Calculated properties

wz-GaN:Zn,Hf with 8.33% Zn and 8.33% Hf as percentages of all cation sites, (0001) film, biaxial strain ε = +2%, one quasi-random cation arrangement in a Ga40Zn4Hf4N48 cell; r2SCAN+rVV10; effective CN of Ga: 4.0; average bond distance of Ga to its bonded neighbors: 1.966 Å; effective CN of Zn: 4.0; average bond distance of Zn to its bonded neighbors: 2.058 Å; effective CN of Hf: 4.0; average bond distance of Hf to its bonded neighbors: 2.056 Å
gaseous WF5(NEtMe), name: (ethylmethylamido)pentafluorotungsten; G0W0@ωB97X-D3(BJ)//ωB97X-D3(BJ) (remark: not checked against measurements); ionisation energy of occupied level 19, counted from the highest, degenerate levels grouped: 17.9 eV; ionisation energy of occupied level 20, counted from the highest, degenerate levels grouped: 18.1 eV; ionisation energy of occupied level 21, counted from the highest, degenerate levels grouped: 20.6 eV; ionisation energy of occupied level 22, counted from the highest, degenerate levels grouped: 22.9 eV; ionisation energy of occupied level 23, counted from the highest, degenerate levels grouped: 25.0 eV; ionisation energy of occupied level 24, counted from the highest, degenerate levels grouped: 29.0 eV
cubic indium oxide, Mg(In)-N(O) complex, charge +2, spin 1, on the In site with 6 O at a mean 2.19 Å, about C1 symmetry, nucleus: N with 1 O at 1.26 Å, 1 Mg at 2.33 Å and 2 In at 2.51 to 2.55 Å, part of the defect and with the most spin; DD-PBE0 on HSE06 geometries; ¹⁴N Fermi contact hyperfine constant: 18.6 MHz; nitrogen-14 anisotropic hyperfine parameter (A∥ − a)/2: -17.4 MHz; ¹⁴N nuclear quadrupole coupling constant: 1.89 MHz; Voronoi spin population of the atom: 1.238 electrons
gaseous Pt(OH)(acac)⁺, doublet, cation of: (acetylacetonato)(hydroxo)platinum; ωB97X-D3(BJ); shortest Pt–O bond length (central atom to ligand): 1.854 Å; center-to-ligand d_max(Pt–O): 1.929 Å; smallest O–Pt–O bond angle: 93 °; largest ∠O–Pt–O: 171 °
the product complex of the gas-phase protolysis Sc(Me-amd)3 + H2O2 → Sc(Me-amd)2(OOH) + HMe-amd, singlet; HMe-amd: N,N'-dimethylacetamidine, Me-amd: N,N'-dimethylacetamidinate; ωB97X-D3(BJ); entropy with respect to the infinitely separated reactants (298 K, 1 bar): -185.7 J/(mol K); Σq_Hirshfeld (atoms of reactant 1): 0.12 e
HfH(cyclo[CCHCHCHCH])Cp(NH) adsorbed on Hf/N-terminated HfN(100); optB88-vdW//rev-vdW-DF2 (remark: the same calculation in rev-vdW-DF2 missed its lab check); formation energy ΔEf with respect to solid hafnium and gaseous CH4, NH3 and H2: 5.46 eV
single Re atom adsorbed on Fe(100); RPBE; exchange-reaction energy with a surface atom: -1.018 eV
SiH3SiH2 adsorbed on Si-terminated IrSi(011) (axes b < a < c) precovered with 2.5 CH2CHCH2 per nm², slab area 1.57 × 10⁻¹⁴ cm² per cell; optB88-vdW//rev-vdW-DF2 (remark: the same calculation in rev-vdW-DF2 missed its lab check on clean surfaces; an adsorbate has partly split); change in adsorbate binding energy from the clean surface (positive = weakened, negative = strengthened): 0.32 eV
amorphous In-Zn oxide (In:Zn = 1:1), O atom (neighbours Zn at 1.93 Å (which has 4 O), Zn at 1.97 Å (4 O), In at 2.11 Å (6 O), Zn at 2.11 Å (4 O)), defect-free, quenched sample 5, 1 eV broadening, energy scale calibrated to ZnO's measured peak; r2SCAN with a full core hole (remark: such values missed their lab check; a learned potential made the glass); rising-edge energy at 0.25 Mb in the O K-edge absorption spectrum: 532.17 eV; O K-edge XAS centroid (528–548 eV): 538.40 eV; O K-edge absorption peak energy (single peak): 535.5 eV
alpha-gallium oxide, La(Ga) defect, neutral charge state, relaxed off-site La, defect density 1e20 cm^-3, orientation-averaged; r2SCAN + T-matrix and Boltzmann transport (remark: this method missed its lab check; the change in the bonds probably reaches beyond the atoms calculated); κ_lat at 300 K with boundary scattering (L = 20 nm): 5.23 W/m-K; κ_lat at 300 K with boundary scattering (L = 100 nm): 7.69 W/m-K; κ_lat at 300 K with boundary scattering (L = 1000 nm): 11.1 W/m-K
solid Cr(C5H7O3)3 (C5H7O3 has SMILES COC(=O)C=C(C)[O-]), hypothetical P-1 molecular crystal with 2 formula units in the primitive cell, packing taken from the Al analog; rev-vdW-DF2 (remark: this method missed its lab check on differences between like compounds); Δ_subE_ZPE: -5.9 kJ mol⁻¹
amorphous 1:4:1 indium-gallium-zinc oxide, H atom (neighbours Ga at 1.59 Å (which has 4 O); nearest O at 2.52 and 2.62 Å) at an O vacancy holding one H (charge +1; as H on metal; the missing O was bonded to 1 In and 2 Ga; nearest metals Ga at 2.0 Å, In at 2.1 Å, Ga at 2.2 Å, Ga at 3.1 Å and In at 3.6 Å); HSE06 on r2SCAN geometries (remark: such values missed their lab check, which had only other elements; a learned potential made the glass); quadrupolar coupling C_Q(²H): 0.072 MHz; electric-field-gradient (EFG) asymmetry η: 0.08
formation of Ru(CO)4* and CO* from Ru(CO)5* on the (0001) facet of Ru already carrying 7.5 CO* per nm², slab area 1.59 × 10⁻¹⁴ cm² per cell; rev-vdW-DF2 (remark: the saddle has no imaginary mode on a rigid slab); r(Ru···O) of the scissile bond in the transition structure: 3.20 Å; net charge on the adsorbate at the saddle point (Bader partitioning): -0.65 e; zero-point energy contribution to the forward activation barrier: 0.00 eV
C2H6* dissociation to C2H5* and H* on Mo/Si-terminated t-MoSi2(110); RPBE//rev-vdW-DF2; ETS − E(gas-phase reactant): 1.27 eV
Br atom transfer from adsorbed SiBr2N(CH3)2 to the Si-terminated Mo5Si3(110) surface, leaving SiBrN(CH3)2*; RPBE//rev-vdW-DF2 (remark: not checked against measurements); energy of reaction with all species adsorbed separately: -0.86 eV
initially bare α-Al2O3(0001), after replacing 7.3 O per nm² by S, reaction O(surface) + H2S(g) → S(surface) + H2O(g), periodic surface cell, 1.37 nm² in area; RPBE//r2SCAN+rVV10 (remark: not checked against measurements; a rebuilt layer, which a real surface needn't reach); coverage-averaged reaction energy, 0 → this coverage: 0.31 eV; interval-averaged reaction energy (coverage from 5.1/nm² to the current coverage): 0.29 eV